Computed values

rev-vdW-DF2 gives the fragmentation Ta(NH)Cl₅(a) → TaCl₅(a) + NH(a) on (10-11)-oriented ε-TaN with nitrogen termination (remark: further bonds break past the saddle) a Ta-N distance in the transition state (breaking bond) of 3.05 Å, a magnitude of the transition state's imaginary frequency (rigid slab) of 24 cm-1, a net Bader charge on the adsorbate in the transition state of -1.65 e and a zero-point correction to the forward barrier of -0.07 eV.